First-principles data

formula  space group  case  method  remark  result
non-crystalline In–Ga–Zn oxide with [In]:[Ga]:[Zn] = 3:1:2  -  metal atom (of those within 4 Å) whose 1s level changes most at an O vacancy (charge +2)  HSE06 ΔSCF on r2SCAN geometries  not checked against measurements; a learned potential made the glass; without the cell's charged background, about 0.2 eV higher per unit of positive charge; some sites include a lasting rearrangement of the glass  Zn 2p XPS binding-energy shift from the element's average in the defect-free film (lowest of 9 sites occupied by Zn) 0.40 eV; highest zinc 2p binding-energy shift among the 9 sites occupied by zinc, with that element's mean in the defect-free film taken as zero 1.01 eV; Zn 2p XPS binding-energy shift from the element's average in the defect-free film (mean over the 5 sites 3-fold coordinated by O) 0.76 eV; Zn 2p XPS binding-energy shift from the element's average in the defect-free film (mean over the 4 sites 4-fold coordinated by O) 0.49 eV
cubic W  Im-3m  one-dimensional strain normal to (110), laterally clamped  r2SCAN  past the first instability in r2SCAN  true stress at 24% tensile strain 55.4 GPa; true stress at 27% tensile strain 56.1 GPa; true stress at 30% tensile strain 55.9 GPa; true stress at 33% tensile strain 54.9 GPa
β-Si3N4  -  arsenic replacing silicon (AsSi), charge state -1, As relaxed off-center, resembling an interstitial–vacancy pair  r2SCAN + T-matrix  not checked against measurements; the defect's scattering is probably a little low; a weak resonance can come from the cell's size; this method makes the pure crystal's conductivity far too high  resonance frequency for phonon scattering 4.4 THz
dissociative electron attachment to gas-phase AsOCl yielding AsCl⁻ + O  -  -  PBE0-D3(BJ)//ωB97X-D3(BJ)  not checked against measurements  thermodynamic threshold energy at 0 K 3.74 eV
amorphous In-Ga-Zn oxide (In:Ga:Zn = 4:2:3)  -  O atom (bonded to 1 In, 1 Ga and 1 Zn at 1.82 to 2.09 Å), defect-free, quenched sample 4  r2SCAN  such values missed their lab check; a learned potential made the glass  NQCC C_Q for ¹⁷O 5.43 MHz; quadrupolar asymmetry parameter η_Q 0.68
free pair of neutral carbon and iodine atoms  -  most stable electronic state found  scalar-relativistic r2SCAN  -  energy difference ΔE between the second-lowest and lowest electronic configurations found at a separation of 1.3 Å 0.92 eV
bare Mo(110)  -  C atom (in C5H15N2Si; bonded to 3 H and Si) of reacted SiMe2(NMe2)2 (split into C5H15N2Si (on Mo) and CH3 (on Mo)), coverage 0.89 per nm²  r2SCAN+rVV10  other products may be lower  min. C-H bond distance 1.09 Å; maximum C–H bond length 1.10 Å; bond length d(C-Si) 1.90 Å; height h above the top non-H atom of the adsorbate-free slab 3.2 Å
second transition state in the aqueous cleavage of the Si-O bond of Si(OCH3)2(CH2OC(O)(CH2CH2CH3))-OCH3 by acid hydrolysis with H3O⁺  -  3 further explicit waters, etchant at 1 mol/L, associative path; at this point: Si-O breaks and H transfer  ωB97M-V/SMD//B3LYP-D4  -  Wiberg index of the scissile Si–O bond to the leaving group 0.15; net atomic charge of the silicon centre from intrinsic atomic orbitals 1.77 e; IAO charge on the leaving O -0.57 e
bare Ru(0001) surface  -  HfCl4 adsorbed on a full inhibitor layer of 1,3-dimethylimidazol-2-ylidene (bound by IMe → C5H7N2* + ½ H2; 3.8 per nm²), less one molecule per cell,, lateral cell area: 1.57 nm²  transition-state theory on rev-vdW-DF2//r2SCAN+rVV10  not checked against measurements; with estimated vibrations  Arrhenius activation energy of molecular desorption at 250 °C 0.93 eV; log10 of the molecular desorption rate constant in s⁻¹ at 150 °C 6.5; log10 of the molecular desorption rate constant in s⁻¹ at 250 °C 8.6; log10 of the molecular desorption rate constant in s⁻¹ at 350 °C 10.0
a-InGaZnO4  -  O atom (bonded to 3 In; 3.11 Å from the defect) at an O vacancy holding one H (charge -1; as H on metal; the missing O was bonded to 2 In and 1 Ga; nearest metals Ga at 2.1 Å, Ga at 2.3 Å, In at 2.6 Å, In at 2.8 Å and In at 3.5 Å)  LAK on r2SCAN geometries  such values missed their lab check; a learned potential made the glass; it may ionize in a larger cell; metals trap two of the electrons, and in HSE06 such forms are almost never as stable as charge +1  NQCC C_Q for ¹⁷O 3.43 MHz
hexagonal GaN  -  lithium–hydrogen defect pair (Li_Ga–H_i), charge -1, C3v symmetry, local vibrational mode: the 2nd highest of 6, a bend or wag of H across its bond to N, 2-fold degenerate  r2SCAN  -  proportion of the vibrational mode's kinetic energy localised on the hydrogen of the defect 0.63; mode kinetic energy fraction on N at 1.01 Å from the defect's H 0.19; proportion of the vibrational mode's kinetic energy localised on the lithium of the defect 0.05
a-SiO2 slab with 4.1 surface OH per nm²  -  reaction O-H* + Hf(NMe2)4 → O-Hf(NMe2)3* + HNMe2 (Hf(NMe2)4 = tetrakis(dimethylamido)hafnium) at a full inhibitor layer of methanesulfonic acid (bound by MeSO3H + OH* → CH3SO3* + H2O; 3.4 per nm²), less one molecule per cell,, A = 1.45 nm², P = 10 Pa  transition-state theory on ωB97M-V//r2SCAN+rVV10  not checked against measurements; an unconfirmed saddle; one patch of a glass that a learned potential made; the slab has a lower form; with estimated vibrations  log₁₀ of the net reaction rate per surface site (s⁻¹) at 150 °C, side reactions ignored 3.8; log₁₀ of the net reaction rate per surface site (s⁻¹) at 250 °C, side reactions ignored 2.2; log₁₀ of the net reaction rate per surface site (s⁻¹) at 350 °C, side reactions ignored 1.0
gaseous InH2(C2H4)  -  name: (ethylene)dihydridoindium  ωB97M-V//ωB97X-D3(BJ)  not checked against measurements  adiabatic electron affinity (EA_a) 1.07 eV
wurtzite AlN  P63mc  Ru on Al's site, net spin 2 μB at charge -1 and 3 μB at charge -2  HISS  the spin is unsure  generalised configuration coordinate offset ΔQ between the -1 and -2 charge states 4.59 amu^½ Å; peak atomic displacement for the -1/-2 charge-state pair 0.44 Å
t-Hf0.5Zr0.5O2 (P42/nmc)  -  no applied stress, one SQS realization with cell contents Hf16Zr16O64  r2SCAN+rVV10  not checked against measurements  polycrystalline bulk modulus in the Hill approximation 202 GPa; modulus of rigidity (Hill average) 76 GPa
Co(PF3)* dissociation to Co* + PF3* over Al/Co-terminated CoAl(110)  -  -  RPBE//rev-vdW-DF2  the saddle has no imaginary mode on a rigid slab; an earlier saddle may be higher; the saddle is mainly another motion than the bond's breaking; the top lies below the separated reactants or products  activation barrier relative to the adsorbed reactant -0.13 eV
the gas-phase dissociation RhOBr2⁺ → RhOBr + Br⁺  -  -  ωB97M-V//ωB97X-D3(BJ)  not checked against measurements  dissociation energy D_0 3.69 eV
polar orthorhombic (Pca21) Hf0.5Zr0.5O2 with Ca on 3.12% of the cation sites and compensating vacancies on 1.56% of the O sites  -  0% biaxially strained (001) film, disorder represented by a single Zr16Hf15CaO63 SQS, concerted polarization flip along the tetragonal pathway  r2SCAN+rVV10  this method missed its lab check; real films switch at far lower fields  forward intrinsic coercive field (maximum-slope estimate from the switching path) 10.5 MV/cm; intrinsic switching field from the maximum slope of the energy path, backward 8.5 MV/cm
rutile SnO2  P42/mnm  gallium replacing tin (GaSn), charge state -1  r2SCAN  such values missed their lab check, which had only other elements  Sn 3d ΔBE (initial state, defective minus perfect crystal, 2-atom average at 3.1 Å from the defect center) -0.44 eV; Sn 3d ΔBE (initial state, defective minus perfect crystal, 3-atom average at 3.7 Å from the defect center) -0.34 eV
monoclinic HfO2  -  interstitial titanium atom (Ti_i), charge +3, spin 1/2, about C1 symmetry, nucleus: Ti with 6 O at 1.89 to 2.67 Å and 2 Hf at 2.57 to 2.69 Å, part of the defect and with the most spin  PBEsol on HSE06 geometries  -  site spin magnetisation (Voronoi-cell integration) 0.640 electrons
amorphous indium-zinc oxide (1:3 In:Zn)  -  Zn atom (bonded to 5 O at 1.99 to 2.16 Å), quenched, defect-free, sample ID 4  r2SCAN with semicore states  such values missed their lab check; a learned potential made the glass; the sign means little, as η is near 1  nuclear quadrupole coupling constant C_Q of ⁶⁷Zn 16.2 MHz
a single Nb adatom on monolayer MoS2  -  -  HSE06//r2SCAN+rVV10  the same calculation in r2SCAN+rVV10 missed its lab check on barriers  minimum activation energy for surface diffusion by hopping 0.750 eV
saddle point for C migration into the Ni/Si-terminated (111) surface of NiSi  -  axes b < a < c, 1.3 C atoms/nm², between its most stable site up to 2.15 Å deep and that 2.15 to 4.3 Å deep  rev-vdW-DF2  -  Δz of C from the topmost clean-surface atoms (positive outward) -2.45 Å; nearest-neighbor C–Si distance 1.85 Å; nearest-neighbor C–Ni distance 1.90 Å; Bader charge of the carbon atom -1.67 e
clean CoSi2(111) surface with Si–Co–Si trilayer termination  -  surface Co atom (bonded to 7 Si, and to N of the adsorbate; 0.5 Å below the adsorbate-free surface's top heavy atom) beside intact adsorbed NH2, surface coverage 0.91 nm⁻²  r2SCAN on r2SCAN+rVV10 geometries  -  Bader charge on Co in the ground state -0.68 e; q_Bader(Co) with the core hole (hole charge included) -0.47 e